compound  system  theory  minimum F–Mg bond length [Å]  d_max(F–Mg) [Å]  F–Al bond length to the adsorbate [Å]
fluorinated MgO(111), with 13.1 bridging F per nm²  surface F atom (bonded to 3 Mg, and to Al of the adsorbate; 0.2 Å above the adsorbate-free surface's top heavy atom) beside intact adsorbed AlCl3, surface coverage 1.09 nm⁻²  r2SCAN+rVV10  2.11  2.12  2.03